DFT results

Q: What does r²SCAN+rVV10 with HSE06 band edges give for Fe(110) on Al2O3(100) (β-gallia structure)?
A: The electron barrier is 2.34 eV.

Q: What does r²SCAN+rVV10 with HSE06 band edges give for MgAs$_{4}$ (100) on a MoO$_{3}$ (100) substrate?
A: The valence offset (film less substrate) is 2.20 eV and the conduction offset (film less substrate) is 0.40 eV.

Q: What does r²SCAN with hybrid band edges give for amorphous Hf0.9Y0.1O1.95 on GaN (remark: a learned potential made the glass; this method failed a lab check: barrier for electrons)?
A: The electron barrier is 1.896 eV.

Task: estimate the DFT (r2SCAN) result for crystalline W3HfC4 on amorphous ZrO2 (remark: a learned potential made the glass).
Answer: work function of the parted electrode 3.744 eV and unrelaxed work of separation 2.113 J/m²

Task: estimate the a dielectric-dependent hybrid+SOC result for an AgTaO$_{3}$/Ba$_{0.5}$Sr$_{0.5}$Sn$_{0.5}$Ti$_{0.5}$O$_{3}$ heterostructure, strained to AgTaO$_{3}$ (001) (remark: this method failed a lab check: barrier for electrons).
Answer: electron barrier from the first layer into the second 1.171 eV

Task: estimate the HSE06+SOC result for an Al$_{0.25}$Ga$_{0.75}$N/In$_{0.0625}$Al$_{0.9375}$N heterostructure, strained to AlN (0001).
Answer: electron barrier from the first layer into the second 0.659 eV, calculated first layer's gap 3.856 eV and calculated second layer's gap 4.974 eV

Task: estimate the r²SCAN+rVV10 result for P-3m1 Cs2PtC2(10-10) on P63/mmc Al5C3N(0001).
Answer: work of separation 0.22 J/m², shortest distance across 3.62 Å and interface dipole -0.79 eV

Task: estimate the r²SCAN+rVV10 result for Ta$_{2}$Ni (110)/cubic GeTe (111).
Answer: shortest distance across 2.33 Å and interface dipole 0.05 eV

Task: estimate the r²SCAN+rVV10 with HSE06 band edges result for BiInO$_{3}$ (010) on a KMnF$_{3}$ (110) substrate.
Answer: valence offset (film less substrate) -0.26 eV

Q: What does HSE06+SOC give for an In$_{0.5}$Al$_{0.5}$As$_{0.75}$Sb$_{0.25}$/In$_{0.8125}$Ga$_{0.1875}$As heterostructure, strained to InP (110)?
A: The electron barrier from the first layer into the second is -0.677 eV, the hole barrier from the first layer into the second is -0.001 eV, the calculated first layer's gap is 1.139 eV and the calculated second layer's gap is 0.460 eV.

Task: estimate the r²SCAN+rVV10 with HSE06 band edges result for P63mc Ru7B3(0001) on R-3m Bi2Se3(0001) (remark: this method failed a lab check: a barrier's change between two metals on one substrate).
Answer: hole barrier 0.87 eV

Task: estimate the HSE06+SOC result for a GaN/Al$_{0.75}$Ga$_{0.25}$N heterostructure, strained to Al$_{0.625}$Ga$_{0.375}$N (0001) (remark: this method failed a lab check: barrier for holes).
Answer: hole barrier from the first layer into the second 0.638 eV

Task: estimate the r²SCAN+rVV10 result for I-4 Zr3Te(101) on R-3m PdCoO2(01-12).
Answer: work of separation 3.21 J/m², shortest distance across 2.02 Å and contact potential -1.66 eV

Q: What does DFT (r2SCAN) give for As in place of Si at the interface of CoSi2(001) on Si(001), sevenfold (0.84×10¹⁴ per cm²) (remark: an idealized interface; this method failed its lab check)?
A: The shift of the electron barrier (doped less clean) is -0.22 eV.

Task: estimate the r²SCAN+rVV10 with HSE06 band edges result for La$_{2}$O$_{2}$S (01$\bar{1}$1) on a ZnAs$_{2}$ (100) substrate.
Answer: valence offset (film less substrate) -2.20 eV and conduction offset (film less substrate) 1.01 eV

Task: estimate the r²SCAN+rVV10 with HSE06 band edges result for CaMg$_{2}$N$_{2}$ (0001) on a MoO$_{3}$ (100) substrate.
Answer: valence offset (film less substrate) 2.61 eV and conduction offset (film less substrate) 2.72 eV

Q: What does DFT (r2SCAN) give for the GaSb (110)–TaCr$_{2}$ interface?
A: The interface energy is 1.06 J/m².

Q: What does r²SCAN+rVV10 give for a bilayer with WSeS on top of PtS$_{2}$?
A: The binding energy is 16.18 meV/Å², the spacing is 3.374 Å and the interface dipole is -0.037 eV.

Task: estimate the a dielectric-dependent hybrid+SOC result for a β-Al$_{0.5}$In$_{0.5}$GaO$_{3}$/β-Al$_{0.25}$Ga$_{1.75}$O$_{3}$ heterostructure, strained to β-Ga$_{2}$O$_{3}$ (001).
Answer: electron barrier from the first layer into the second 0.221 eV, calculated first layer's gap 4.815 eV and calculated second layer's gap 5.231 eV

Q: What does r²SCAN with HSE06 band edges give for the 6H-SiC (0001)–ZrZn interface (remark: this method failed its lab check)?
A: The electron barrier is 0.98 eV and the hole barrier is 1.93 eV.

Q: What does r²SCAN+rVV10 give for Pnma PdSi(111) on Cmc21 Bi2GeO5(110)?
A: The shortest distance across is 1.64 Å and the interface dipole is 1.86 eV.

Q: What does r²SCAN with HSE06 band edges give for the HfO$_{2}$–largely disordered CdHf interface, interfacial oxygen 7 nm⁻² (remark: a learned potential made the glass; doubtful)?
A: The hole barrier is 4.221 eV.

Q: What does r²SCAN+rVV10 give for TiAl$_{3}$ (001)/Bi$_{2}$GeO$_{5}$ (100)?
A: The shortest distance across is 1.80 Å and the interface dipole is -1.71 eV.

Task: estimate the DFT (r2SCAN) result for the HfO$_{2}$–Ti$_{3}$W interface (remark: a learned potential made the glass).
Answer: work function of the parted electrode 3.607 eV and unrelaxed work of separation 3.875 J/m²

Q: What does hybrid DFT (HSE06) give for InGaP$_{2}$ (112) [zincblende (110)] on a CuInS$_{2}$ (110) substrate, fit 2 (remark: not checked against measurements)?
A: The valence offset (film less substrate) is 0.12 eV and the conduction offset (film less substrate) is 0.73 eV.

Q: What does r²SCAN+rVV10 give for MoB$_{2}$ (10$\bar{1}$4)/Ca$_{4}$P$_{2}$O (101)?
A: The shortest distance across is 2.00 Å and the interface dipole is 2.59 eV.

Task: estimate the DFT (r2SCAN) result for the HfO$_{2}$–AgFe interface (remark: a learned potential made the glass; this method failed a lab check: effective work function on HfO₂).
Answer: effective work function 3.977 eV

Task: estimate the r²SCAN+rVV10 result for P-421c Pd4Se(110) on P-4m2 Si3Ge(112) [diamond structure (110)] (remark: this method failed a lab check: work of separation).
Answer: work of separation 3.61 J/m²

Task: estimate the r²SCAN+rVV10 with HSE06 band edges result for the Pt (111)/LiCl (001) interface.
Answer: electron barrier 4.76 eV

Task: estimate the a dielectric-dependent hybrid+SOC result for a KTaO$_{3}$/LaScO$_{3}$ heterostructure, strained to YLuO$_{3}$ (001) (remark: this method failed a lab check: barrier for electrons).
Answer: electron barrier from the first layer into the second 2.459 eV

Q: What does r²SCAN with HSE06 band edges give for the GaSb (100)–NbN interface (remark: this method failed a lab check: a barrier's change between two contacts on one III–V crystal; this method failed a lab check: a barrier's change between two nitrides or other such compounds on Si or Ge)?
A: The electron barrier is 0.26 eV and the hole barrier is 0.28 eV.

Task: estimate the r²SCAN+rVV10 result for ML phosphorene supported on In (001).
Answer: unrelaxed work of separation 0.450 J/m², spacing 3.146 Å, work function of the contact 4.052 eV and change of vacuum level on adding the sheet 0.295 eV